First-principles data

HfO2 (Pca21), C on O's site next to C on O's site, charge +1, spin 1/2, on the O site with 4 Hf at a mean 2.18 Å and the O site with 4 Hf at a mean 2.18 Å, about C1 symmetry, nucleus: O with 3 Hf at 2.05 to 2.12 Å, 2.7 Å from the atom with the most spin | r2SCAN on HSE06 geometries (remark: the electron may be partly the host's own) | ¹⁷O nuclear quadrupole coupling e²Qq/h: 1.32 MHz | Voronoi atomic spin population ρ: 0.029 electrons